Calculated properties

- tetragonal SrCd3Ga (I4mm): MACE-MPA-0 (machine-learned potential) lowest zone-centre optic mode frequency (negative when imaginary) 53.43 cm^-1